## HfO$_{2}$ (Pca2$_{1}$, #29), Si$_{Hf}$ center, charge -1, spin 1/2, about C1 symmetry, nucleus: Hf with 7 O at 2.10 to 2.25 Å, 3.28 Å from the atom with the most spin
r2SCAN on HSE06 geometries results
remark: the electron may be partly the host's own; the isotropic part lacks core polarization
isotropic ¹⁷⁷Hf hyperfine coupling a: 10.4 MHz
axial ¹⁷⁷Hf hyperfine coupling b (A∥ = a + 2b): 0.73 MHz